Compound	System	Theory	Remark	log10(D [cm²/s]) (q = +2, T = 100 °C)	log10(D [cm²/s]) (q = +2, T = 200 °C)	log10(D [cm²/s]) (q = +2, T = 300 °C)	log10(D [cm²/s]) (q = +2, T = 400 °C)
an O vacancy in amorphous InGaZnO4 of low density (5.24 g/cm³)	168-atom sample no. 8	HISS + transition-state theory with r2SCAN prefactors	a learned potential made the glass; not checked against measurements	-25.9	-20.6	-17.2	-14.8